Computed values

Crystal	Space group	Case	Method	Result
AgCuSn5Te7	P1	(12-1) facet	the study of adsorption in HSE06 (starting from r²SCAN's structures)	adsorption energy of H by HSE06 0.10 eV
Zn3(OH)2Se2	Fdd2	-	r²SCAN+rVV10	density 4.76 g/cm³; energy above competing phases 92 meV/atom; cohesive energy 3.32 eV/atom
Ag2HgSnS4	I-4	-	r²SCAN+rVV10	volume 24 Å³ per atom
Rh7PdZn6Te	P4mm	-	r²SCAN	shear modulus 71 GPa; Young's modulus 188 GPa
Ti8Ta4PtAu11C8	R-3m	(0001) facet, slab: large	the study of adsorption in BEEF-vdW (on RPBE's structures)	spread of the adsorption energy of H over BEEF-vdW's ensemble 0.13 eV; spread of the adsorption energy of OH over BEEF-vdW's ensemble 0.21 eV; spread of the adsorption energy of H less that of OH over BEEF-vdW's ensemble 0.25 eV
Ac6AsS5	P4/mmm	-	r²SCAN	net moment 0.0 μB per atom
Li2SnBr6	P42/mnm	-	r²SCAN	volume 27 Å³ per atom
Ca4Si3B18	I-4m2	-	r²SCAN	shear modulus 76 GPa; Young's modulus 191 GPa